Crystal & Case & Method & Remark & Energy to release F to an interstitial site 6.3 Å into amorphous InGaZnO$_4$, Fermi level at the CBM of amorphous InGaZnO$_4$ [eV] \\
\hline
O-site N with added F close to the a-Al$_2$O$_3$/a-InGaZnO$_4$ interface & 2.5 Å deep in a-InGaZnO$_4$, measured from interface 1 & DFT-r2SCAN & one site in one model; includes a wider rearrangement of the stack; an unsure charge correction; not checked against measurements & 0.44 \\